1. gaseous ZrCl4(NCMe)⁺, doublet, cation of: (acetonitrile)tetrachlorozirconium: ωB97X-D3(BJ) highest Hirshfeld spin population on one Cl atom 0.50, Hirshfeld spin population on the acetonitrile ligand 0.00
2. gaseous WCl5(NEtMe)⁻, doublet, anion of: pentachloro(ethylmethylamido)tungsten: ωB97X-D3(BJ) highest Hirshfeld spin population on one Cl atom 0.06, Hirshfeld spin population on the ethylmethylamido ligand -0.01
3. gaseous AlCl3(py)⁺, doublet, cation of: trichloro(pyridine)aluminium: ωB97X-D3(BJ) highest Hirshfeld spin population on one Cl atom 0.49, Hirshfeld spin population on the pyridine ligand 0.00
4. gaseous GeCl4(NHMe2)⁻, doublet, anion of: tetrachloro(dimethylamine)germanium: ωB97X-D3(BJ) highest Hirshfeld spin population on one Cl atom 0.18, Hirshfeld spin population on the dimethylamine ligand 0.09
5. gaseous BCl2(OMe)⁺, doublet, cation of: dichloro(methoxy)borane: ωB97X-D3(BJ) highest Hirshfeld spin population on one Cl atom 0.52, Hirshfeld spin population on the methoxo ligand 0.00
6. gaseous HfCl3(OH)⁻, doublet, anion of: trichloro(hydroxo)hafnium: ωB97X-D3(BJ) highest Hirshfeld spin population on one Cl atom 0.04, Hirshfeld spin population on the hydroxo ligand 0.03
7. gaseous MoCl4(OEt), name: tetrachloro(ethoxo)molybdenum: ωB97X-D3(BJ) highest Hirshfeld spin population on one Cl atom 0.07, Hirshfeld spin population on the ethoxo ligand -0.02
8. gaseous MoCl4(NCMe)⁻, quartet, anion of: (acetonitrile)tetrachloromolybdenum: ωB97X-D3(BJ) highest Hirshfeld spin population on one Cl atom 0.13, Hirshfeld spin population on the acetonitrile ligand 0.10
9. gaseous ZrCl4(SMe2)⁻, doublet, anion of: tetrachloro(dimethyl sulfide)zirconium: ωB97X-D3(BJ) highest Hirshfeld spin population on one Cl atom 0.06, Hirshfeld spin population on the dimethyl sulfide ligand 0.05
10. gaseous SnCl3(NH2)⁻, doublet, anion of: amidotrichlorotin: ωB97X-D3(BJ) highest Hirshfeld spin population on one Cl atom 0.19, Hirshfeld spin population on the amido ligand 0.05
11. gaseous SnCl3(OCH2CF3)⁻, doublet, anion of: trichloro(2,2,2-trifluoroethoxo)tin: ωB97X-D3(BJ) highest Hirshfeld spin population on one Cl atom 0.22, Hirshfeld spin population on the 2,2,2-trifluoroethoxo ligand 0.03
12. gaseous MoCl4(OtBu)⁻, triplet, anion of: (tert-butoxo)tetrachloromolybdenum: ωB97X-D3(BJ) highest Hirshfeld spin population on one Cl atom 0.10, Hirshfeld spin population on the tert-butoxo ligand 0.08
13. gaseous HfCl3(OH)⁺, doublet, cation of: trichloro(hydroxo)hafnium: ωB97X-D3(BJ) highest Hirshfeld spin population on one Cl atom 0.50, Hirshfeld spin population on the hydroxo ligand 0.00
14. gaseous SiCl3(NH2)⁻, doublet, anion of: aminotrichlorosilane: ωB97X-D3(BJ) highest Hirshfeld spin population on one Cl atom 0.17, Hirshfeld spin population on the amido ligand 0.03
15. gaseous GeCl3(dmp)⁺, doublet, cation of: trichloro(3-dimethylaminopropyl)germane: ωB97X-D3(BJ) highest Hirshfeld spin population on one Cl atom 0.01, Hirshfeld spin population on the 3-dimethylaminopropyl ligand 0.99
16. gaseous TaCl5(OH2)⁺, doublet, cation of: aquapentachlorotantalum: ωB97X-D3(BJ) highest Hirshfeld spin population on one Cl atom 0.53, Hirshfeld spin population on the aqua ligand 0.0
17. gaseous GeCl3(OAc)⁺, doublet, cation of: (acetato)trichlorogermane: ωB97X-D3(BJ) highest Hirshfeld spin population on one Cl atom 0.19, Hirshfeld spin population on the acetato ligand 0.80
18. gaseous TaCl4(NC4H8)⁻, doublet, anion of: tetrachloro(pyrrolidino)tantalum: ωB97X-D3(BJ) highest Hirshfeld spin population on one Cl atom 0.06, Hirshfeld spin population on the pyrrolidino ligand 0.06
19. gaseous TaCl4(OSiH3)⁻, doublet, anion of: tetrachloro(siloxo)tantalum: ωB97X-D3(BJ) highest Hirshfeld spin population on one Cl atom 0.07, Hirshfeld spin population on the siloxo ligand 0.01